First-principles data

[DFT-HSE06] trigonal PbHg2Sn3S6 in P-31m, #162 (remark: doubtful: the cell and its end members may not have kept one structure): energy of mixing from SnHgS2 and SnPbS2 in the P-3m1 structure = 86.16 meV/atom